{"compound": "ordered In0.8Ga0.2Sb", "space_group": "I-4, No. 82", "method": "HSE", "V/N [Å³/atom]": 33.8}
{"compound": "Rb2PtH4 (rubidium platinum hydride)", "space_group": "I4/mmm, No. 139", "method": "MS2", "V/N [Å³/atom]": 20.9}